First-principles data

With MACE-MPA-0 (machine-learned potential), we obtain for V2Cu3 in I4/mmm an elastic tensor component C11 of 222.7 GPa, an elastic tensor component C12 of 61.05 GPa, an elastic tensor component C13 of 109.3 GPa, an elastic tensor component C33 of 167.4 GPa and an elastic tensor component C44 of 96.15 GPa.
Calculations on Zn2Cd3SSe4 in Imm2 (+1.5% biaxial strain in the (001) plane) with Stillinger-Weber (force field) yield an elastic strain energy of 3.470 meV atom⁻¹ and a mean in-plane stress σ∥ (positive = tensile) of 1.460 GPa.
Calculations on MgLu3O in Pmmm with DFT-HSE06 yield a formation energy of -1.10 eV per atom.
Calculations on Li2MgHgSb2 in P-4m2 with DFT (LDA) yield an average volume per atom of 23.3 Å³/atom.
Calculations on RbTaF6 in Fm-3m (+2% uniaxial strain along [111]) with DFT-r2SCAN yield an average volume per atom of 26.3 Å³/atom.
With GLLB-SC, we obtain for K3RbGe2As4 in Cm (+1% uniaxial strain along [100]) a calculated direct gap Eg,dir of 2.199 eV.
Calculations on Rb2V2Br5Cl in Amm2 with DFT-PBEsol (remark: not the ground state) yield a max. Γ phonon freq. (computed cell) of 304.9 cm^-1, a maximum site-projected spin moment of 2.518 μ_B and an excess enthalpy over a mechanical mixture of P63/mmc RbVBr3 and P63/mmc RbVCl3 of 5.577 meV atom⁻¹.
Calculations on AlB2N3 in I-4m2 (+0.75% biaxial strain in the (110) plane) with LAK yield an elastic strain energy of 1.326 meV atom⁻¹ and a mean in-plane stress σ∥ (positive = tensile) of 4.548 GPa.
Calculations on Cu5InP in P4/mmm with DFT-r2SCAN yield a density of 8.044 g/cm^3, an average nearest-neighbour interatomic distance of 2.440 Å, a unit cell dimension a of 3.896 Å, a cell parameter along the c axis of 6.306 Å and an average distance from the Cu site to its first coordination shell of 2.563 Å.
With DFT-r2SCAN, we obtain for Rb2CdSnBr6 in R3 a calculated direct gap Eg,dir of 2.475 eV.
Experiment gives unstrained ZnTa2O6 (Pbcn) a band gap of 4.36 eV. Calculations on trirutile ZnTa2O6 (+3% [001] uniaxial strain, lateral dimensions fixed) with DD-r2SCANH yield a calculated direct gap Eg,dir of 4.949 eV.
Calculations on Ti3Mn2Pd in P4/mmm with DFT-HSE06 yield a DOS within ~0.2 eV of EF of 0.170 states/eV per atom.
With r2SCAN+D3(BJ)-ATM, we obtain for ordered In0.8Ga0.2P in I-4 (remark: without LO-TO splitting) an ω_max(Γ) of 359 cm^-1.
With MS0, we obtain for Ca3MgAg2 in P4/mmm a DOS within ~0.2 eV of EF of 0.773 states/eV per atom.
With DFT-r2SCAN, we obtain for LaYIrPd in F-43m an electron-phonon interaction constant lambda of 0.440 and an electronic MFP λe (T = 300 K) of 6.553 nm.
Calculations on B5N2PAs2 in Cm with DFT-r2SCAN yield an average volume per atom of 10.0 Å³/atom.